DFT results

With PBEsol on HSE06 geometries, we obtain for Lu on Hf's site next to interstitial Cu in monoclinic HfO2 in P21/c (charge -1, spin 1/2, about C1 symmetry, nucleus: Hf with 7 O at 2.03 to 2.28 Å, 4.31 Å from the atom with the most spin) (remark: this charge is never the stable one) a spin density integrated over the atom's Voronoi cell of 0.024 electrons.

Calculations on the Au_Si-S_Si complex in diamond cubic Si in Fd-3m (charge 0, spin 1/2, about Cs symmetry, nucleus: Au with 3 Si at 2.35 to 2.38 Å and 1 S at 2.77 Å, part of the defect and with the most spin) with HSE06 yield a spin density integrated over the atom's Voronoi cell of 0.206 electrons, a s-orbital spin population in the atom's PAW sphere of -0.003 electrons, a Np↑ − Np↓ in the atom's PAW sphere of 0.088 electrons and a d-projected spin magnetization within the atom's PAW sphere of 0.051 electrons.

Calculations on the Mg_In-P_In complex in zinc-blende InP (charge 0, spin 1/2, about C1 symmetry, nucleus: P with 1 P at 2.27 Å and 3 In at 2.61 to 2.68 Å, 4.0 Å from the atom with the most spin) with r2SCAN on HSE06 geometries yield a spin density integrated over the atom's Voronoi cell of 0.067 electrons.

With PBEsol on HSE06 geometries, we obtain for Hg_C in C in Fd-3m (charge -1, spin 1/2, about C3v symmetry, nucleus: Hg with 4 C at 1.92 to 1.96 Å, part of the defect, 1.96 Å from the atom with the most spin) (remark: a mean over unlike nuclei or directions) a spin density integrated over the atom's Voronoi cell of 0.157 electrons.

With PBEsol on HSE06 geometries, we obtain for the Y_Al-Zn_Al complex in w-AlN (charge 0, spin 1/2, about Cs symmetry, nucleus: Al with 4 N at 1.85 to 1.91 Å, 3.38 Å from the atom with the most spin, mean of 2 alike) a spin density integrated over the atom's Voronoi cell of 0.000 electrons.

With HSE06, we obtain for the O_C-Ti_Si complex in 4H-SiC (4H polytype, charge -1, spin 1/2, on the hexagonal site of C and the quasi-cubic site of Si, about Cs symmetry, nucleus: Ti with 1 O at 2.04 Å, 3 C at 2.07 to 2.30 Å and 1 Si at 2.61 Å, part of the defect and with the most spin) a spin density integrated over the atom's Voronoi cell of 0.844 electrons, a s-orbital spin population in the atom's PAW sphere of 0.008 electrons, a Np↑ − Np↓ in the atom's PAW sphere of 0.006 electrons and a d-projected spin magnetization within the atom's PAW sphere of 0.757 electrons.

Calculations on the Sn_Ga-V_Ga complex in ZB GaAs (charge -1, spin 1/2, about C1 symmetry, nucleus: As with 4 Ga at 2.45 to 2.48 Å, 4.07 Å from the atom with the most spin, the lower in isotropic coupling's size of 2 such) with DD-PBE0 on HSE06 geometries (remark: probably depends on the cell's size; sensitive to the k-mesh) yield a spin density integrated over the atom's Voronoi cell of 0.036 electrons.

Calculations on the C_O-Nb_Zr complex in monoclinic ZrO2 in P21/c (charge 0, spin 1/2, on the O site with 4 Zr at a mean 2.21 Å, about C1 symmetry, nucleus: Zr with 6 O at 2.04 to 2.32 Å and 1 C at 2.27 Å, 2.27 Å from the atom with the most spin) with r2SCAN on HSE06 geometries (remark: this charge is never the stable one) yield a spin density integrated over the atom's Voronoi cell of 0.024 electrons.

With r2SCAN on HSE06 geometries, we obtain for W_Ge in diamond-cubic Ge in Fd-3m (at the measured lattice, charge 0, spin 1, about Td symmetry, nucleus: Ge with 4 Ge at 2.45 Å, 4.03 Å from the atom with the most spin, mean of 12 alike) a spin density integrated over the atom's Voronoi cell of 0.019 electrons.

With HSE06, we obtain for Hf on La's site next to a vacancy of O in hexagonal La2O3 in P-3m1 (charge -3, spin 1, on the O site with 4 La at a mean 2.39 Å, about Cs symmetry, nucleus: La with 6 O at 2.40 to 3.03 Å, 3.69 Å from the atom with the most spin, mean of 2 alike) (remark: the ground state is unsure) a spin density integrated over the atom's Voronoi cell of 0.334 electrons, a s-orbital spin population in the atom's PAW sphere of 0.005 electrons, a Np↑ − Np↓ in the atom's PAW sphere of 0.015 electrons, a d-projected spin magnetization within the atom's PAW sphere of 0.124 electrons and a f-projected spin magnetization within the atom's PAW sphere of 0.014 electrons.

With r2SCAN on HSE06 geometries, we obtain for the Al_Zr-Si_Hf complex in ordered Hf0.5Zr0.5O2 in Pc (polar orthorhombic phase, Hf and Zr in alternate (001) planes, charge 0, spin 1/2, about C1 symmetry, nucleus: Hf with 7 O at 2.09 to 2.25 Å, 3.66 Å from the atom with the most spin) (remark: a lower, rearranged state exists) a spin density integrated over the atom's Voronoi cell of -0.001 electrons.

Calculations on Cd_Sn in tetragonal rutile SnO2 (charge -1, spin 1/2, about C2h symmetry, nucleus: Sn with 6 O at 2.04 to 2.07 Å, 2.04 Å from the atom with the most spin, mean of 2 alike) with PBEsol on HSE06 geometries yield a spin density integrated over the atom's Voronoi cell of 0.000 electrons.

Calculations on the Mg_Si-Na_i complex in α-quartz SiO2 (charge 0, spin 1/2, about C1 symmetry, nucleus: Si with 4 O at 1.60 to 1.62 Å, 3.47 Å from the atom with the most spin) with HSE06 yield a spin density integrated over the atom's Voronoi cell of 0.003 electrons, a s-orbital spin population in the atom's PAW sphere of -0.002 electrons, a Np↑ − Np↓ in the atom's PAW sphere of -0.002 electrons and a d-projected spin magnetization within the atom's PAW sphere of 0.004 electrons.

With PBEsol on HSE06 geometries, we obtain for P on Ge's site next to P on Si's site in zinc-blende SiGe in F-43m (an ordered alloy, charge +1, spin 1/2, about C3v symmetry, nucleus: Si with 4 Ge at 2.40 Å, 7.95 Å from the atom with the most spin, mean of 3 alike) a spin density integrated over the atom's Voronoi cell of 0.016 electrons.